Calculated properties

formula & system & method & remark & electron affinity from the bulk CBM at the positive polar surface [eV] & χ (bulk CBM, P⁻ surface) [eV] \\
\hline
freestanding HfO2 membrane with (111) faces and 5 cation layers, derived from the polar oIII polymorph (Pca2_1) & polar axis c, in-plane lattice relaxed, with areas as cut, with 1 × (OH⁻ added on the positive face and H⁺ added on the negative face) per 45 Å² cell & r2SCAN+rVV10 & not checked against measurements; sensitive to the arrangement of H; the k-mesh can miss a band edge & 1.65 & 1.61 \\